{"formula": "ordered Hf₀.₅Zr₀.₅TiNbN₃", "sg": "P3m1, #156", "case": "1 + 1 superlattice", "xc": "GGA-PBEsol", "V/N [Å³ per atom]": 10.5}